DFT results

O vacancy in a-InGaZnO4 (quench rate 3 K/ps), S3 (168-atom structural model) | HSE06 (relaxed in HSE06) + transition-state theory with r²SCAN prefactors (remark: a learned potential made the glass; not checked against measurements) | log10 defect diffusivity (cm²/s), 100 °C, E_F at conduction band minimum, trapping at q = 0 -18.8 | log10 defect diffusivity (cm²/s), 200 °C, E_F at conduction band minimum, trapping at q = 0 -15.0 | log10 defect diffusivity (cm²/s), 300 °C, E_F at conduction band minimum, trapping at q = 0 -12.6 | log10 defect diffusivity (cm²/s), 400 °C, E_F at conduction band minimum, trapping at q = 0 -11.0
H interstitial in 1:3:2 (In:Ga:Zn) amorphous In-Ga-Zn oxide, S4 (168-atom structural model) | HSE06 + transition-state theory with r²SCAN prefactors (remark: a learned potential made the glass; the activation energy is too high, to judge by measurements) | log10 defect diffusivity (cm²/s), 100 °C, E_F at conduction band minimum, trapping at q = -1 -18.3 | log10 defect diffusivity (cm²/s), 200 °C, E_F at conduction band minimum, trapping at q = -1 -14.7 | log10 defect diffusivity (cm²/s), 300 °C, E_F at conduction band minimum, trapping at q = -1 -12.4 | log10 defect diffusivity (cm²/s), 400 °C, E_F at conduction band minimum, trapping at q = -1 -10.8
H interstitial in 4:1:1 (In:Ga:Zn) amorphous In-Ga-Zn oxide, S5 (174-atom structural model) | HISS + transition-state theory with r²SCAN prefactors (remark: a learned potential made the glass; the activation energy is too high, to judge by measurements) | log10 D (cm²/s) at 100 °C, q = +1 -20.7 | log10 D (cm²/s) at 200 °C, q = +1 -17.0 | log10 D (cm²/s) at 300 °C, q = +1 -14.5 | log10 D (cm²/s) at 400 °C, q = +1 -12.7
an O vacancy in amorphous In-Ga-Zn oxide (In:Ga:Zn = 1:1:2), 162-atom sample no. 8 | HSE06 + transition-state theory with r²SCAN prefactors (remark: a learned potential made the glass; not checked against measurements; corrected for the glass's own relaxation) | log10 defect diffusivity (cm²/s), 100 °C, E_F at conduction band minimum, trapping at q = 0 -15.8 | log10 defect diffusivity (cm²/s), 200 °C, E_F at conduction band minimum, trapping at q = 0 -12.9 | log10 defect diffusivity (cm²/s), 300 °C, E_F at conduction band minimum, trapping at q = 0 -11.1 | log10 defect diffusivity (cm²/s), 400 °C, E_F at conduction band minimum, trapping at q = 0 -9.8
O vacancy in amorphous Ga–Zn–O with a cation ratio Ga:Zn of 1:5, S3 (150-atom structural model) | HISS + transition-state theory with r²SCAN prefactors (remark: a learned potential made the glass; not checked against measurements) | log10 defect diffusivity (cm²/s), 100 °C, E_F at conduction band minimum, trapping at q = 0 -43.1 | log10 defect diffusivity (cm²/s), 200 °C, E_F at conduction band minimum, trapping at q = 0 -34.3 | log10 defect diffusivity (cm²/s), 300 °C, E_F at conduction band minimum, trapping at q = 0 -28.6 | log10 defect diffusivity (cm²/s), 400 °C, E_F at conduction band minimum, trapping at q = 0 -24.6
H interstitial in 2:2:1 (In:Ga:Zn) amorphous In-Ga-Zn oxide, S2 (168-atom structural model) | HISS + transition-state theory with r²SCAN prefactors (remark: a learned potential made the glass; the activation energy is too high, to judge by measurements) | log10 D (cm²/s) at 100 °C, q = +1 -24.1 | log10 D (cm²/s) at 200 °C, q = +1 -19.0 | log10 D (cm²/s) at 300 °C, q = +1 -15.7 | log10 D (cm²/s) at 400 °C, q = +1 -13.4
O vacancy in amorphous In–Ga–O with a cation ratio In:Ga of 2:1, S2 (180-atom structural model) | HSE06 (relaxed in HSE06) + transition-state theory with r²SCAN prefactors (remark: a learned potential made the glass; not checked against measurements; the highest saddle's energy is only estimated) | log10 D (cm²/s) at 100 °C, q = +2 -18.3 | log10 D (cm²/s) at 200 °C, q = +2 -14.6 | log10 D (cm²/s) at 300 °C, q = +2 -12.1 | log10 D (cm²/s) at 400 °C, q = +2 -10.4
an O vacancy in amorphous In-Ga-Zn oxide (In:Ga:Zn = 1:4:1), 174-atom sample no. 2 | HISS + transition-state theory with r²SCAN prefactors (remark: a learned potential made the glass; not checked against measurements) | log10 D (cm²/s) at 100 °C, q = +2 -21.6 | log10 D (cm²/s) at 200 °C, q = +2 -17.4 | log10 D (cm²/s) at 300 °C, q = +2 -14.6 | log10 D (cm²/s) at 400 °C, q = +2 -12.6